LAK on r²SCAN geometries gives an O atom (bonded to 1 Ga and 2 Zn; 3.12 Å from the defect) at interstitial H (charge -1; as H on metal; nearest metals Ga at 1.6 Å, Ga at 2.1 Å, Zn at 3.3 Å, In at 3.3 Å and Ga at 3.3 Å) in amorphous InGaZnO<sub>4</sub> (a-InGaZnO<sub>4</sub>) (remark: such values missed their lab check; a learned potential made the glass; usually not the lowest form at this charge) a quadrupole coupling C_Q of ¹⁷O of 4.52 MHz.